When MoReTe4 in P-6m2 is calculated with PBE+D3(BJ), the formation energy is -0.03 eV/atom.
We ran PBE on CuSb2Au in Cmmm and found that its formation energy is 0.35 eV/atom.
When Li2AuAgCd4 in R3m is calculated with PBE, the formation energy is -0.23 eV/atom.
When rock-salt SiC is calculated with PBEsol, the formation energy is 0.39 eV/atom. Experimentally, SiC (phase not stated) has a formation enthalpy of -67 kJ/mol (298 K).
When K2LiAs in P63/mmc is calculated with PBEsol, the formation energy is -0.42 eV/atom.
We ran PBE on Pb4C3Ge in P-4m2 (remark: doubtful: it includes the strain energy of another functional's geometry) and found that its formation energy is 1.20 eV/atom.
We ran PET-OMat-S (machine-learned potential) on Na4Co4PAs3 in Pmm2 and found that its formation energy is -0.38 eV/atom.
When ZrNbS3Te in P3m1 is calculated with LDA (remark: doubtful: it includes the strain energy of another functional's geometry), the formation energy is -1.16 eV/atom.